crystal & space group & case & method & result \\
\hline
lead tin tetrafluoride (PbSnF$_4$) & C222$_1$, no. 20 & biaxially strained by -2% in the (010) plane & r2SCAN & longest Sn bond length in the first coordination shell 2.259 Å; strain perpendicular to the (010) plane 0.460 % \\
CuSn$_4$ & Ccce, no. 68 & biaxially strained by +3% in the (010) plane & PBE & longest Sn bond length in the first coordination shell 3.475 Å; strain perpendicular to the (010) plane -3.958 % \\
GeSnO$_3$ & Amm2, no. 38 & external pressure of 5 GPa & PBE & longest Sn bond length in the first coordination shell 2.155 Å; relative volume variation -3.958 % \\
Sr2RuSnO6 & C2/m & +3% uniaxial strain along [001] & PBE & longest Sn bond length in the first coordination shell 2.118 Å; average Poisson strain -0.936 % \\